Calculated properties

* Mg3CdO4 (space group Pmn21), holes: HSE06 + SOC Seebeck coefficient at 600 K (doping 1e+18 per cm³) 801 μV/K, Seebeck coefficient at 600 K (doping 1e+19 per cm³) 603 μV/K, Seebeck coefficient at 600 K (doping 1e+20 per cm³) 405 μV/K, Seebeck coefficient at 600 K (doping 1e+21 per cm³) 210 μV/K